Calculated properties

| Compound | Space group | Case | Functional | Remark | Result |
|---|---|---|---|---|---|
| Y4Ga2O (yttrium gallium oxide) | No. 11 | (10-1)-oriented surface | the study of a molecule's splitting in DFT (r2SCAN, on a path from the gas that only a learned potential relaxed) | on (10−1) | barrier to splitting gaseous H2 in r2SCAN 0 eV |
| stannite Cu2HgGeTe4 | No. 121 | (102)-oriented surface | DFT-r2SCAN | on (102), next to Ge and Te | barrier to splitting gaseous H2 in r2SCAN 0.951 eV; transition-state energy for splitting H2 in r2SCAN 0.95 eV; energy of H2's fragments side by side in r2SCAN 0.04 eV |
| Pt2AuH2 (platinum gold hydride) | No. 139 | (001)-oriented surface | DFT-r2SCAN | on (001), nearest to Pt | barrier to splitting gaseous H2 in r2SCAN 0.25 eV; transition-state energy for splitting H2 in r2SCAN 0.25 eV; energy of H2's fragments side by side in r2SCAN -1.09 eV |
| TmMg7 | Cmcm | (010) surface | DFT-r2SCAN | on (010), nearest to Mg | barrier to splitting gaseous H2 in r2SCAN 0.71 eV; transition-state energy for splitting H2 in r2SCAN 0.71 eV |
| Cu4Si (copper silicide) | No. 87 | (121)-oriented surface | DFT-r2SCAN | on (121), next to Cu | barrier to splitting gaseous H2 in r2SCAN 0.408 eV; energy of H2's fragments side by side in r2SCAN -0.72 eV; transition-state energy for splitting H2 in r2SCAN 0.41 eV |
| Ba3CuZn3 | Imm2 | (001) surface | DFT-r2SCAN | on the first side of (001), next to Ba and Zn | barrier to splitting gaseous H2 in r2SCAN 0.188 eV; transition-state energy for splitting H2 in r2SCAN 0.19 eV; energy of H2's fragments side by side in r2SCAN -0.75 eV |
| Sc2BiO | P4/nmm | (100) surface | DFT-r2SCAN | on (100), with the saddle 0.42 eV below the gas | barrier to splitting gaseous H2 in r2SCAN 0 eV |
| CdZn2Se3 (cadmium zinc selenide) | No. 44 | (100)-oriented surface | DFT-r2SCAN | on (100), next to Se and Zn | barrier to splitting gaseous H2 in r2SCAN 1.294 eV; barrier to splitting adsorbed H2 in r2SCAN 1.35 eV; transition-state energy for splitting H2 in r2SCAN 1.29 eV; energy of H2's fragments side by side in r2SCAN 1.17 eV |
| Y11Ge10 | I4/mmm | (101) surface | the study of a molecule's splitting in DFT (r2SCAN, on a path from the gas that only a learned potential relaxed) | on the YGe side of (101) | barrier to splitting gaseous H2 in r2SCAN 0 eV |
| Ag-In compound Ag6In | No. 12 | (31-1)-oriented surface | DFT-r2SCAN | on (31−1), nearest to Ag | barrier to splitting gaseous H2 in r2SCAN 1.112 eV; transition-state energy for splitting H2 in r2SCAN 1.11 eV; energy of H2's fragments side by side in r2SCAN 0.21 eV |
| CeCu2Si (cerium copper silicide) | No. 63 | (131)-oriented surface | the study of a molecule's splitting in DFT (r2SCAN, on a path from the gas that only a learned potential relaxed) | on (131) | barrier to splitting gaseous H2 in r2SCAN 0 eV |
| PtGeTe | No. 198 | (100)-oriented surface | DFT-r2SCAN | on (100), next to Pt | barrier to splitting gaseous H2 in r2SCAN 0.374 eV; transition-state energy for splitting H2 in r2SCAN 0.37 eV |
| Ruddlesden-Popper distrontium titanate | No. 139 | (001)-oriented surface | DFT-r2SCAN | on (001), next to O and Sr | barrier to splitting gaseous H2 in r2SCAN 0.181 eV; barrier to splitting adsorbed H2 in r2SCAN 0.27 eV; transition-state energy for splitting H2 in r2SCAN 0.18 eV; energy of H2's fragments side by side in r2SCAN 0.13 eV |
| LiZn2AlSe4 (lithium zinc aluminum selenide) | No. 121 | (102)-oriented surface | DFT-r2SCAN | on (102), next to Se and Zn | barrier to splitting gaseous H2 in r2SCAN 0.819 eV; barrier to splitting adsorbed H2 in r2SCAN 0.91 eV; transition-state energy for splitting H2 in r2SCAN 0.82 eV; energy of H2's fragments side by side in r2SCAN 0.65 eV |
| Mn6FeSnN2 (manganese iron tin nitride) | No. 123 | (100)-oriented surface | DFT-r2SCAN | on the Mn2FeSn side of (100), with the saddle 0.17 eV below the gas | barrier to splitting gaseous H2 in r2SCAN 0 eV |
| Mg-Pd-Tl compound Mg2Pd5Tl | No. 55 | (201)-oriented surface | the study of a molecule's splitting in DFT (r2SCAN, on a path from the gas that only a learned potential relaxed) | on (201) | barrier to splitting gaseous H2 in r2SCAN 0 eV |
| Sc4TeS2 | No. 166 | (10-17)-oriented surface | DFT-r2SCAN | on (10−17), with the saddle 0.12 eV below the gas | barrier to splitting gaseous H2 in r2SCAN 0 eV |
| Zr5Pb3Si (zirconium lead silicide) | No. 193 | (10-10)-oriented surface | DFT-r2SCAN | on (10−10), with the saddle 0.23 eV below the gas | barrier to splitting gaseous H2 in r2SCAN 0 eV |
| Au-Sn compound Au2Sn3 | No. 194 | (0001)-oriented surface | DFT-r2SCAN | on (0001), next to Au and Sn | barrier to splitting gaseous H2 in r2SCAN 1.203 eV; transition-state energy for splitting H2 in r2SCAN 1.20 eV; energy of H2's fragments side by side in r2SCAN 0.47 eV |
| tricalcium tellurate | No. 148 | (01-12)-oriented surface | DFT-r2SCAN | on (01−12), with the saddle 0.02 eV below the gas | barrier to splitting gaseous H2 in r2SCAN 0 eV |
| zinc-blende cadmium(II) sulfide | No. 216 | (100)-oriented surface | DFT-r2SCAN | on (100), next to Cd and S | barrier to splitting gaseous H2 in r2SCAN 0.968 eV; transition-state energy for splitting H2 in r2SCAN 0.97 eV; energy of H2's fragments side by side in r2SCAN 0.36 eV |
| Mg-Zr-Sn compound Mg2ZrSn | No. 123 | (111)-oriented surface | DFT-r2SCAN | on (111), with the saddle 0.51 eV below the gas | barrier to splitting gaseous H2 in r2SCAN 0 eV |
| Ag-Al compound Ag5Al | No. 12 | (001)-oriented surface | DFT-r2SCAN | on the Ag side of (001), next to Ag | barrier to splitting gaseous H2 in r2SCAN 1.048 eV; transition-state energy for splitting H2 in r2SCAN 1.05 eV; energy of H2's fragments side by side in r2SCAN 0.32 eV |
| Th-Pd compound ThPd | No. 62 | (210)-oriented surface | DFT-r2SCAN | on (210), with the saddle 0.08 eV below the gas | barrier to splitting gaseous H2 in r2SCAN 0 eV |